First-principles data

- V-Ru-Ir-Rh compound V₂RuIrRh₈ (space group C2/m, monoclinic): r2SCAN meta-GGA minimum first-shell coordination distance d_min of V 2.633 angstrom, longest V–neighbour distance in the first coordination sphere 2.679 angstrom